First-principles data

V7Rh in Im-3m, Pt substituting for Rh, 1 in 4 | r²SCAN | cell parameter a: 5.958 Å | mean dopant–neighbour distance over the 8 closest atoms: 2.610 Å | change in average atomic volume: 0.299 %
Ti-Mn-In compound Ti5Mn3In in Imm2 | vdW-DF-cx (remark: doubtful: it includes the strain energy of another functional's geometry) | formation energy referenced to the I4/mmm phases of Ti8In and Mn8In: -182.5 meV/atom
Au-Ag compound AuAg2 in Fddd, gallium dopant on a gold site (GaAu), 1 in every 8 substituted | r2SCAN+SOC (remark: doubtful: it includes the strain energy of another functional's geometry) | energy of substitution: 0.1 eV
ordered HfS1.6Se0.4 in P3m1, nitrogen dopant on a sulfur site (NS) (site 6 of 8), 1 in every 24 substituted | r2SCAN+D3(BJ) | cell parameter a: 3.631 Å | c-axis length: 29.83 Å | mean dopant–neighbour distance over the 3 closest atoms: 2.039 Å | change in average atomic volume: -0.901 %
TaWAs2 (tantalum tungsten arsenide) in Amm2 | r²SCAN | average distance from Ta to its 5 nearest neighbors: 2.645 Å
orthorhombic zinc silicon nitride in Pna21, nickel dopant on a zinc site (NiZn), 1 in every 8 substituted | HISS | calculated width of the largest electronic gap close to E_F: 4.668 eV | calculated HOMO-LUMO gap: 4.668 eV | cell spin magnetic moment: 2 μB | largest atomic spin magnetic moment: 1.697 μB
Zn3Se2Te in I-4m2, (100) face, 8.2 Å thick film | HSE | calculated direct band gap: 2.503 eV
ordered Hf2BiSb0.5P0.5 in P-3m1 | rSCAN (remark: doubtful: it includes the strain energy of another functional's geometry) | enthalpy of formation: -0.6 eV/atom
Nb-In compound Nb2In in P21/m | GGA-PBEsol (remark: doubtful: it relaxed to a cell whose proportions differ from the given one's by over 8%) | electronic DOS in a window of about ±0.4 eV centered on the Fermi energy: 0.705 states/eV per atom
Ag2HgSe2 (silver mercury selenide) in P-1, gold dopant on a silver site (AuAg), 1 in every 14 substituted | rMS-RPBEl | calculated width of the largest electronic gap close to E_F: 0.671 eV | calculated HOMO-LUMO gap: 0.671 eV
Pt-Au compound PtAu3 in Pmmm, neutral platinum-on-gold antisite (PtAu) (next to 8 Au and 4 Pt), 32-atom supercell, Pt-rich conditions | r²SCAN | ΔE_f: 0.2 eV
Hf4Pt4ZnCd3 in P-1 | r²SCAN | density: 14.41 g cm⁻³ | mean nearest-neighbor separation: 2.729 Å | cell parameter a: 4.920 Å | b: 7.144 Å | c-axis length: 7.145 Å | average distance from Zn to its 12 nearest neighbors: 2.940 Å
La2InGe in Amm2, neutral La vacancy (next to 4 Ge and 3 In), 28-atom cell | r²SCAN | average outward breathing displacement of the defect's nearest neighbours: 0.089 Å | maximum host-atom displacement: 0.186 Å
NbAu2Zn3 in P4/mmm, neutral Zn vacancy (next to 8 Au and 4 Zn), 24-atom cell, from the pure elements | r2SCAN+SOC | ΔE_f: 0.6 eV
CuP2O4H4 in P21/c | PBEsol+DMFT | maximum PM-phase persistent d-shell moment: 0.928 μB | max. instantaneous d moment: 0.970 μB
ordered Mg0.25Zn0.75O in I4/mmm, (100) face, 4.3 Å thick film | GGA-PBEsol | E_vac − E_CBM: 3.8 eV
YCuMnTe3 in Cmcm, Ga substituting for Mn, 1 in 6 | r²SCAN | electronic DOS in a window of about ±0.4 eV centered on the Fermi energy: 0.212 states/eV per atom | spin polarization near the Fermi level: 54.26 % | cell spin magnetic moment: 24.12 μB | largest atomic spin magnetic moment: 4.379 μB
Pb2HgO2Cl2 in C2/m | GGA-PBEsol | atomic volume: 22 Å3/atom
Sc-Pt-Ag-Zn compound ScPtAgZn, (110) thin film, roughly 9 angstroms thick | BEEF-vdW (remark: doubtful) | electronic DOS in a window of about ±0.2 eV centered on the Fermi energy: 0.500 states/eV per atom
Ta3Mo in Pmma, neutral Ta vacancy (site 1 of 3), 32-atom cell, Mo-rich | GGA-PBEsol | ΔE_f: 4.5 eV
HfZr2NbN4 (hafnium zirconium niobium nitride) in R3m | MACE-MPA-0 (machine-learned potential) | enthalpy of formation: -1.6 eV/atom
Zr5Ir3 in P63/mcm, Ru substituting for Ir, 1 in 12 | GGA-PBEsol | electronic DOS in a window of about ±0.4 eV centered on the Fermi energy: 0.841 states/eV per atom
V2CdBr6 (vanadium cadmium bromide), 2D form | r²SCAN | valence band maximum below the vacuum level: 5.4 eV
MgPt7Ge2Bi2 in Fmmm, Ga substituting for Ge, 1 in 4 | MACE-MPA-0 (machine-learned potential) | energy of substitution: 0.2 eV